Simulation summary

clean (110) surface of RuAl, surface Ru atom (bonded to 6 Al and 4 Ru, and to Cl and Mo of the adsorbate; 0.3 Å above the adsorbate-free surface's top heavy atom) beside intact adsorbed MoO2Cl2, adsorbed at an areal density of 1.00/nm² by r²SCAN ΔSCF on r²SCAN+rVV10 geometries (remark: its lab check passed, but had no case like this; partly dissociated, with a bond stretched by over 18%; at best metastable, as a reacted form is lower) -> core-level Ru 3d5/2 binding-energy shift (relative to the substrate's own line) 0.52 eV, initial-state part of the Ru 3d5/2 shift (relative to the substrate's own line) 0.60 eV, final-state (screening) part of the Ru 3d5/2 shift (relative to the substrate's own line) -0.08 eV
H:Si₀.₅Ge₀.₅(100)-(2×1) with both atoms of every dimer singly H-terminated, Ru atom (in O3Ru; bonded to 3 O, and to Ge of the surface) of reacted RuO4 (split into O3Ru (on Ge and Si) and O (on Si)), adsorbed at an areal density of 0.82/nm² by PBEsol ΔSCF on r²SCAN+rVV10 geometries (remark: not checked against measurements; one random arrangement of the alloy; other products may be lower; less sure, as electrons probably drifted into a level that the hole pulls down; less sure for a transition metal in a compound) -> core-level Ru 3d5/2 binding-energy shift (relative to Ru bonded to 4 O in gaseous RuO4) -7.50 eV
bare Ru(0001), Ru atom (in O3Ru; bonded to 3 O, and to 2 Ru of the surface) of the adsorbed product of the step RuO4 → RuO3* + O*, coverage 0.99 per nm² by r²SCAN ΔSCF on r²SCAN+rVV10 geometries (remark: not checked against measurements; the product may have lower forms; less sure for a transition metal in a compound) -> core-level Ru 3d5/2 binding-energy shift (relative to Ru bonded to 4 O in gaseous RuO4, after adding the adsorbate-free surface's work function) -8.96 eV, initial-state part of the Ru 3d5/2 shift (relative to Ru bonded to 4 O in gaseous RuO4, after adding the adsorbate-free surface's work function) -4.66 eV, final-state (screening) part of the Ru 3d5/2 shift (relative to Ru bonded to 4 O in gaseous RuO4, after adding the adsorbate-free surface's work function) -4.30 eV
hydroxylated monoclinic HfO2(-111), with 2.3 terminal OH and 2.3 bridging OH per nm², Ru atom (bonded to 10 C) of intact adsorbed (2,4-dimethylpentadienyl)(ethylcyclopentadienyl)ruthenium, coverage 0.76 per nm² by PBEsol ΔSCF on r²SCAN+rVV10 geometries (remark: not checked against measurements; less sure for a transition metal in a compound) -> core-level Ru 3d5/2 binding-energy shift (relative to Ru bonded to 10 C in gaseous Ru(EtCp)(dmpd)) -0.05 eV